Calculated properties

Calculations on AuInO4Ra2 [P4/mmm] ((110) biaxial strain, ε_∥ = +1.5%, ε_⊥ = 0) with r2SCAN+D3(BJ) yield a ΔE vs. the undeformed cell of 5.773 meV per atom and a direction-averaged in-plane stress σ_ip (positive for tension) of 3.146 GPa.
With GFN1-xTB (tight binding), we obtain for Al2GaIn2P5 [I-4m2] ([110]–[001] shear strain: +0.75%) a ΔE vs. the undeformed cell of 0.162 meV per atom and a shear stress of 0.299 GPa.
With DFT-PBEsol, we obtain for Cd2MgS5Zn2 [Imm2] (-0.5% (001) biaxial strain) a ΔE vs. the undeformed cell of 0.221 meV per atom and a direction-averaged in-plane stress σ_ip (positive for tension) of -0.324 GPa.
With PET-OMAD-S (machine-learned potential), we obtain for InAlSb2 [R3m] (-1.5% biaxial strain in the (0001) plane) a ΔE vs. the undeformed cell of 4.426 meV per atom and a direction-averaged in-plane stress σ_ip (positive for tension) of -1.475 GPa.
With DFT-PBEsol, we obtain for AlAsIn2Sb2 [P3m1] (+1% (0001) biaxial strain) a ΔE vs. the undeformed cell of 1.875 meV per atom and a direction-averaged in-plane stress σ_ip (positive for tension) of 0.971 GPa.
Calculations on InS2Ta [P-6m2] (uniaxial strain ∥ [0001]: +2.4%) with PET-OMAD-S (machine-learned potential) yield a ΔE vs. the undeformed cell of 4.302 meV per atom and a uniaxial stress (tension positive) of 2.600 GPa.
With DFT-r2SCAN, we obtain for HfN2Zn [P3m1] (under uniaxial strain of +4.5% in the [0001] direction, other dimensions fixed) a ΔE vs. the undeformed cell of 27.93 meV per atom and a uniaxial stress (tension positive) of 16.10 GPa.
With PET-OMAD-S (machine-learned potential), we obtain for Ag2BeGeSeTe3 [P1] ((001) biaxial strain, ε_∥ = +3%, ε_⊥ = 0) a ΔE vs. the undeformed cell of 15.69 meV per atom and a direction-averaged in-plane stress σ_ip (positive for tension) of 2.950 GPa.
Calculations on LiAg3I4 [I-42m] (+1% biaxial strain in the (001) plane) with GFN1-xTB (tight binding) yield a ΔE vs. the undeformed cell of 0.535 meV per atom and a direction-averaged in-plane stress σ_ip (positive for tension) of 0.257 GPa.
With EAM (force field), we obtain for γ′-trinickel aluminide (uniaxial strain ∥ [001]: +2%) a ΔE vs. the undeformed cell of 1.654 meV per atom and a uniaxial stress (tension positive) of 2.546 GPa.
With PET-MAD-S 1.6 (machine-learned potential), we obtain for Ge2MgSrZn2 [P-3m1] (-2.4% (0001) biaxial strain) a ΔE vs. the undeformed cell of 11.24 meV per atom and a direction-averaged in-plane stress σ_ip (positive for tension) of -3.863 GPa.
With DFT-r2SCAN, we obtain for Ba2O5Y2 [C2/m] (under uniaxial strain of -4.5% in the [100] direction, other dimensions fixed) a ΔE vs. the undeformed cell of 18.98 meV per atom and a uniaxial stress (tension positive) of -8.028 GPa.
Calculations on AlGaO8Sb2 [P2] (+1% (001) biaxial strain) with PET-OMat-S (machine-learned potential) yield a ΔE vs. the undeformed cell of 2.208 meV per atom and a direction-averaged in-plane stress σ_ip (positive for tension) of 3.249 GPa.
Calculations on AsBSi2 [I-42d] ((100) biaxial strain, ε_∥ = +1%, ε_⊥ = 0) with DFT (LDA) yield a ΔE vs. the undeformed cell of 2.597 meV per atom and a direction-averaged in-plane stress σ_ip (positive for tension) of 2.635 GPa.
With DFT-r2SCAN, we obtain for B2BaGeO6 [R-3] (uniaxial strain ∥ [0001]: +0.75%) a ΔE vs. the undeformed cell of 0.154 meV per atom and a uniaxial stress (tension positive) of 0.581 GPa.
With PET-OMat-S (machine-learned potential), we obtain for C2CoLu [Amm2] ([001]–[010] shear strain: +1.5%) a ΔE vs. the undeformed cell of 1.155 meV per atom and a shear stress of 2.164 GPa.
Calculations on BiErPt [F-43m] (+1% (001) biaxial strain) with CHGNet 0.3.0 (machine-learned potential) yield a ΔE vs. the undeformed cell of 1.011 meV per atom and a direction-averaged in-plane stress σ_ip (positive for tension) of 0.659 GPa.
With DFT-PBEsol, we obtain for inverse perovskite InNTi3 (uniaxial strain ∥ [001]: +1.5%) a ΔE vs. the undeformed cell of -0.384 meV per atom and a uniaxial stress (tension positive) of -0.322 GPa.
Calculations on GaIn3S3Te [Pm] (+1% (001) biaxial strain) with DFT-PBEsol yield a ΔE vs. the undeformed cell of 0.939 meV per atom and a direction-averaged in-plane stress σ_ip (positive for tension) of 0.598 GPa.
With r2SCAN+D3(BJ), we obtain for K2LaYO4 [P2/m] (+1.12% shear strain between [010] and [001]) a ΔE vs. the undeformed cell of 0.234 meV per atom and a shear stress of 0.392 GPa.
With HSE12s, we obtain for Ba2Br5 [Ibam] (-1.5% biaxial strain in the (001) plane) a ΔE vs. the undeformed cell of 2.544 meV per atom and a direction-averaged in-plane stress σ_ip (positive for tension) of -0.857 GPa.
With DFT (LDA), we obtain for ilmenite-type zinc metatitanate (uniaxial strain ∥ [0001]: +2.25%) a ΔE vs. the undeformed cell of 3.300 meV per atom and a uniaxial stress (tension positive) of 4.892 GPa.
With DFT-r2SCAN, we obtain for AuLiO2Te2Y2 [P-4m2] (uniaxial strain ∥ [100]: +2.4%) a ΔE vs. the undeformed cell of 4.067 meV per atom and a uniaxial stress (tension positive) of 2.711 GPa.
Calculations on BaGeO3 [R-3] (+1% biaxial strain in the (11-20) plane, other dimensions held) with PET-MAD-S 1.6 (machine-learned potential) yield a ΔE vs. the undeformed cell of 2.139 meV per atom and a direction-averaged in-plane stress σ_ip (positive for tension) of 2.321 GPa.
Calculations on half-Heusler GeIrNb (uniaxial strain ∥ [111]: +3%) with TM yield a ΔE vs. the undeformed cell of 8.346 meV per atom and a uniaxial stress (tension positive) of 7.260 GPa.
With DFT-r2SCAN, we obtain for SiSn [P6_3mc] ((0001) biaxial strain, ε_∥ = +2%, ε_⊥ = 0) a ΔE vs. the undeformed cell of 10.52 meV per atom and a direction-averaged in-plane stress σ_ip (positive for tension) of 2.956 GPa.
Calculations on HgNa2O2 [I4/mmm] (uniaxial strain ∥ [100]: -1.5%) with PBEsol+D3 yield a ΔE vs. the undeformed cell of 0.772 meV per atom and a uniaxial stress (tension positive) of -1.161 GPa.
With rVV10, we obtain for FMgO2Sb [P2_1/m] (uniaxial strain ∥ [001]: +2%) a ΔE vs. the undeformed cell of 1.209 meV per atom and a uniaxial stress (tension positive) of 1.346 GPa.
Calculations on Na2PtSe2 [Cmc2_1] (uniaxial strain ∥ [010]: +2.4%) with DFT (LDA) yield a ΔE vs. the undeformed cell of 1.589 meV per atom and a uniaxial stress (tension positive) of 0.973 GPa.
Calculations on SSe4Zn5 [R3m] (-1.2% (11-20) biaxial strain) with DFT-PBEsol yield a ΔE vs. the undeformed cell of 2.466 meV per atom and a direction-averaged in-plane stress σ_ip (positive for tension) of -1.525 GPa.
Calculations on As3Ga3InP [R3m] (under uniaxial strain of +3% in the [1-100] direction, other dimensions fixed) with CHGNet 0.3.0 (machine-learned potential) yield a ΔE vs. the undeformed cell of 3.486 meV per atom and a uniaxial stress (tension positive) of 1.556 GPa.
With r2SCAN+D3(BJ)-ATM, we obtain for Br4Cs3Fr [Cmmm] (-2.25% (010) biaxial strain) a ΔE vs. the undeformed cell of 5.910 meV per atom and a direction-averaged in-plane stress σ_ip (positive for tension) of -0.927 GPa.